Calculated properties

When the initial uptake of Mo(CO)6 after the inhibitor acetylacetone (enol) (100 Pa; a full layer wherever it stays) on bare Mo(110) versus amorphous SiO2 with 4.1 OH per nm² (precursor at 10 Pa) is calculated with transition-state theory on optB88-vdW//r2SCAN+rVV10 (no better than guessing on published processes) (remark: r2SCAN+rVV10 missed its lab check on sticking probabilities; first steps on ideal surfaces, not a film's selectivity; one patch of a glass that a learned potential made; the limits are for a further step that takes 1 s or no time; the slab has a lower form; this approach missed its lab check on selectivity; uptake on Mo(110) is rough), the lower bound on the uptake rate on Mo(110) relative to that on SiO2 at 150 °C, as log10 is -16.6, the lower bound on the uptake rate on Mo(110) relative to that on SiO2 at 250 °C, as log10 is -15.5, the lower bound on the uptake rate on Mo(110) relative to that on SiO2 at 350 °C, as log10 is -13.5, the upper limit of the common logarithm of the uptake rate on Mo(110) divided by that on SiO2, 150 °C is -9.0, the upper limit of the common logarithm of the uptake rate on Mo(110) divided by that on SiO2, 250 °C is -7.9 and the upper limit of the common logarithm of the uptake rate on Mo(110) divided by that on SiO2, 350 °C is -7.1.